KIr3Te8 (P-1) by r²SCAN → shear modulus 18 GPa, Young's modulus 46 GPa